At the r2SCAN ΔSCF on r2SCAN+rVV10 geometries level, a surface Ta atom (bonded to 3 N, and to Ru of the adsorbate; level with the adsorbate-free surface's top heavy atom; one of 3 alike) beside reacted RuO4 (split into Ru (on Ta) and 4 × O (on Ta)) on bare θ-TaN(0001), ending in Ta (coverage 1.12 per nm²) (remark: its lab check passed, but had no case like this; the surface is metastable, as it has a lower form; other products may be lower) shows a core-level Ta 4f7/2 binding-energy shift (relative to the substrate's own line) of -0.65 eV, an initial-state part of the Ta 4f7/2 shift (relative to the substrate's own line) of -0.28 eV and a final-state (screening) part of the Ta 4f7/2 shift (relative to the substrate's own line) of -0.37 eV. At the G0W0@ωB97X-D3(BJ)//ωB97X-D3(BJ) level, gaseous HfCp(NH2)3 (name: triamido(cyclopentadienyl)hafnium) (remark: not checked against measurements) shows a binding energy of occupied level 7 (counted from the highest, with levels of like energy grouped) of 13.2 eV, a binding energy of occupied level 8 (counted from the highest, with levels of like energy grouped) of 13.8 eV, a binding energy of occupied level 9 (counted from the highest, with levels of like energy grouped) of 13.8 eV, a binding energy of occupied level 10 (counted from the highest, with levels of like energy grouped) of 15.4 eV, a binding energy of occupied level 11 (counted from the highest, with levels of like energy grouped) of 17.6 eV and a binding energy of occupied level 12 (counted from the highest, with levels of like energy grouped) of 18.1 eV. At the HSE06 ΔSCF on r2SCAN geometries level, a Ga atom (neighbours O at 1.93, 1.95, 1.96, 1.99, 2.03 and 2.16 Å; nearest metal Ga at 2.90 Å) in amorphous In-Ga mixed oxide with a molar In-to-Ga ratio of 3:1 (defect-free, quenched sample 8) (remark: not checked against measurements; a learned potential made the glass) shows a core-level Ga 2p binding-energy shift (relative to its element's mean in the defect-free film) of -0.17 eV. According to DFT-r2SCAN, an O atom (bonded to 3 In; 3.29 Å from the defect) at an O vacancy holding two H (charge 0; as two H on metals; the missing O was bonded to 2 In and 1 Ga; nearest metals Ga at 1.8 Å, In at 2.1 Å, In at 2.5 Å, Ga at 3.0 Å and Zn at 3.0 Å) in amorphous In-Ga-Zn oxide (In:Ga:Zn = 2:3:1) (remark: not checked against measurements; a learned potential made the glass; with the core hole its sign may differ) has an initial-state O 1s binding-energy shift (relative to its element's mean in the defect-free film) of -0.46 eV and an initial-state O 1s binding-energy shift (relative to the same atom without the defect) of -0.06 eV.